Calculations on the Ta-Pt compound TaPt5 (P-62m) with BEEF-vdW yield a cell volume per atom of 16.1 Å³ per atom.
Calculations on V2WO8 (vanadium tungsten oxide) (P1) (20% unlike-species pairs, Cm ordering) with hybrid DFT (HSE06) yield a theoretical E_gap of 2.25 eV.